DFT results

Formula, Space group, Functional, Atomic volume [A^3/atom]
Cu2Ni, I4/mmm, MEAM (force field), 11